DFT results

Formula	Case	Functional	Remark	Result
Si-I	defect pair of substitutional sulfur and substitutional bismuth, charge 0, spin 1/2, about Cs symmetry, nucleus: Si with 1 S at 2.30 Å and 3 Si at 2.33 to 2.36 Å, 4.0 Å from the atom with the most spin	PBEsol on HSE06 geometries	probably depends on the cell's size	N↑ − N↓ in the atom's Voronoi cell 0.064 electrons
m-HfO2	defect pair of substitutional lutetium on the hafnium site and substitutional indium on the hafnium site, charge -1, spin 1/2, about C1 symmetry, nucleus: Hf with 7 O at 2.05 to 2.21 Å, 2.1 Å from the atom with the most spin	HSE06	this charge is never the stable one	N↑ − N↓ in the atom's Voronoi cell -0.015 electrons; spin-up minus spin-down s occupation in the atom's PAW sphere -0.001 electrons; PAW-sphere p spin population of the atom -0.001 electrons; integrated d spin density inside the atomic PAW sphere -0.016 electrons